{"compound": "AgAu3Cu2Sn2", "space_group": "Pm", "system": "+3% (001) biaxial strain", "method": "PET-MAD-S 1.6 (machine-learned potential)", "strain energy [meV per atom]": 6.024, "mean in-plane stress σ∥ (positive = tensile) [GPa]": 1.251}
{"compound": "In3PAsSb", "space_group": "Cm", "system": "uniaxially strained by +3% along [100]", "method": "r2SCAN", "strain energy [meV per atom]": 7.016, "uniaxial stress σ (positive in tension) [GPa]": 2.537}
{"compound": "ScBiO3", "space_group": "Cc", "system": "(100) biaxial strain, ε∥ = -3.6%, ε⊥ = 0", "method": "PBEsol", "strain energy [meV per atom]": 30.18, "mean in-plane stress σ∥ (positive = tensile) [GPa]": -10.39}
{"compound": "CdHgSTe", "space_group": "R3m", "system": "-1.5% (0001) biaxial strain", "method": "PET-OMAD-S (machine-learned potential)", "strain energy [meV per atom]": 3.093, "mean in-plane stress σ∥ (positive = tensile) [GPa]": -1.135}
{"compound": "PbBrI", "space_group": "R3m", "system": "-1.2% (0001) biaxial strain", "method": "optB88-vdW", "strain energy [meV per atom]": 0.966, "mean in-plane stress σ∥ (positive = tensile) [GPa]": -0.325}
{"compound": "sinoite (Si2N2O)", "system": "uniaxially strained by -1% along [001]", "method": "PET-OMAD-S+D3(BJ) (machine-learned potential)", "strain energy [meV per atom]": 1.009, "uniaxial stress σ (positive in tension) [GPa]": -2.806}
{"compound": "ordered V3Ge0.5Si0.5", "space_group": "Pm-3", "system": "uniaxially strained by -1.2% along [001]", "method": "SevenNet-l3i5 (machine-learned potential)", "strain energy [meV per atom]": 0.725, "uniaxial stress σ (positive in tension) [GPa]": -1.394}
{"compound": "B27 TiSi", "system": "uniaxially strained by -1.6% along [010]", "method": "PET-OMat-S (machine-learned potential)", "strain energy [meV per atom]": 2.305, "uniaxial stress σ (positive in tension) [GPa]": -3.020}
{"compound": "ordered In0.5Ga0.5P", "space_group": "P3m1", "system": "-0.75% (10-10) biaxial strain", "method": "GFN1-xTB (tight binding)", "strain energy [meV per atom]": 1.081, "mean in-plane stress σ∥ (positive = tensile) [GPa]": -0.963}
{"compound": "Sr3ZrTi2O9", "space_group": "Cmmm", "system": "(001) biaxial strain, ε∥ = -2.25%, ε⊥ = 0", "method": "r2SCAN", "strain energy [meV per atom]": 19.92, "mean in-plane stress σ∥ (positive = tensile) [GPa]": -11.37}
{"compound": "C14 YOs2", "space_group": "P63/mmc", "system": "-3% biaxial strain in the (0001) plane", "method": "r2SCAN", "remark": "doubtful", "strain energy [meV per atom]": 40.49}
{"compound": "Sn3S4Se2", "space_group": "P3m1", "system": "+3.6% biaxial strain in the (0001) plane, other dimensions held", "method": "PBE+D3(BJ)", "strain energy [meV per atom]": 24.98, "mean in-plane stress σ∥ (positive = tensile) [GPa]": 4.568}
{"compound": "BaSrTi2O6", "space_group": "P4/mmm", "system": "+1.5% uniaxial strain along [001], other dimensions held", "method": "PET-OMat-S (machine-learned potential)", "strain energy [meV per atom]": 2.438, "uniaxial stress σ (positive in tension) [GPa]": 4.004}
{"compound": "Ni3Cu5", "space_group": "Cm", "system": "+1.5% biaxial strain in the (001) plane", "method": "PBEsol", "strain energy [meV per atom]": 3.442, "mean in-plane stress σ∥ (positive = tensile) [GPa]": 3.379}
{"compound": "HfSnO4", "space_group": "Cmmm", "system": "uniaxially strained by -1.2% along [100]", "method": "PBEsol", "strain energy [meV per atom]": 2.080, "uniaxial stress σ (positive in tension) [GPa]": -4.221}
{"compound": "CoZnO2", "space_group": "P3m1", "system": "-3% (0001) biaxial strain", "method": "PET-OMat-S (machine-learned potential)", "remark": "not the ground state", "strain energy [meV per atom]": 13.96, "mean in-plane stress σ∥ (positive = tensile) [GPa]": -5.989}
{"compound": "Li2GaAlO4", "space_group": "C2/m", "system": "+3% (001) biaxial strain", "method": "r2SCAN", "strain energy [meV per atom]": 12.26, "mean in-plane stress σ∥ (positive = tensile) [GPa]": 7.311}
{"compound": "ordered Ge0.125Si0.875", "space_group": "Pm", "system": "uniaxially strained by -2.4% along [001]", "method": "r2SCAN", "strain energy [meV per atom]": 6.685, "uniaxial stress σ (positive in tension) [GPa]": -4.366}
{"compound": "chalcopyrite CuGaS2", "space_group": "I-42d", "system": "-1.2% biaxial strain in the (100) plane", "method": "CHGNet 0.3.0 (machine-learned potential)", "strain energy [meV per atom]": 0.493, "mean in-plane stress σ∥ (positive = tensile) [GPa]": -0.304}
{"compound": "Pb6ZnSe7", "space_group": "R-3m", "system": "uniaxially strained by +2.4% along [0001]", "method": "PET-OMAD-S (machine-learned potential)", "strain energy [meV per atom]": 1.918, "uniaxial stress σ (positive in tension) [GPa]": 0.973}
{"compound": "WCu5", "space_group": "P6322", "system": "+1.8% shear strain between [1-100] and [11-20]", "method": "EAM (force field)", "strain energy [meV per atom]": -11.07, "shearing stress (τ) [GPa]": -3.726}
{"compound": "Ti2CSn MAX phase", "system": "shear strain of +0.75% between the [11-20] and [1-100] directions", "method": "PBE", "strain energy [meV per atom]": 0.216, "shearing stress (τ) [GPa]": 0.628}
{"compound": "ordered Ge0.875Si0.125", "space_group": "Cmm2", "system": "(001) biaxial strain, ε∥ = +2%, ε⊥ = 0", "method": "PET-OMat-S (machine-learned potential)", "strain energy [meV per atom]": 8.190, "mean in-plane stress σ∥ (positive = tensile) [GPa]": 2.664}
{"compound": "C-type Y2O3", "system": "(001) biaxial strain, ε∥ = +2.4%, ε⊥ = 0", "method": "PBEsol", "strain energy [meV per atom]": 15.96, "mean in-plane stress σ∥ (positive = tensile) [GPa]": 7.218}